## monoclinic CdPbSe6Sn4 in P2/m, No. 10
PET-OMat-S (machine-learned potential) results
mean atomic volume: 27.6 Å³ per atom

## tetragonal Co2Ge3Zr in I4/mmm, No. 139
OFR2 results
calculated E_g: 0.00 eV

## tetragonal La2Pd2Tl in P4/mbm, No. 127
PBEsol results
remark: doubtful
DOS within ~0.2 eV of E_F: 0.557 states/eV per atom

## Hg5S2SeTe2 in C2/m, on the lattice of Sn5S2SeTe2
PBEsol results
DOS within ~0.2 eV of E_F: 0.411 states/eV per atom

## GeSiC in I-4m2, -1.5% biaxial strain in the (001) plane
MACE-MPA-0 (machine-learned potential) results
remark: doubtful: it relaxed to a cell whose proportions differ from the given one's by over 8%
elastic strain energy: 3.335 meV per atom
mean in-plane stress (negative in compression): -2.599 GPa

## trigonal Cl4Sb4Se3Te in P3m1, No. 156
rVV10 results
VRH shear modulus G: 13.80 GPa
Hill-averaged Young's modulus: 35.39 GPa
second-order elastic constant C11: 59.19 GPa
second-order elastic constant C12: 18.37 GPa
second-order elastic constant C13: 17.42 GPa

## tetragonal Ni2PtZr5 in P-4m2, No. 115
r2SCAN results
DOS within ~0.2 eV of E_F: 0.800 states/eV per atom

## trigonal F2O6P2Ti in P-3m1, No. 164
rev-vdW-DF2 results
remark: doubtful
m_e*: 1.39 mₑ

## orthorhombic GeOTi3 in Cmcm, No. 63
PBEsol results
mean atomic volume: 13.0 Å³ per atom

## tetragonal GaO2SbSe in P4mm, No. 99, (001) biaxial strain, ε = -1.5%
r²SCAN0 results
calculated E_g: 2.75 eV

## monoclinic Al3AsInP2Sb in Cm, No. 8, (100) biaxial strain, ε = -1%
r2SCAN results
mean atomic volume: 24.0 Å³ per atom

## orthorhombic KO in Cmce, No. 64, +1.5% axial strain in the [100] direction
LDA results
m_e*: 0.96 mₑ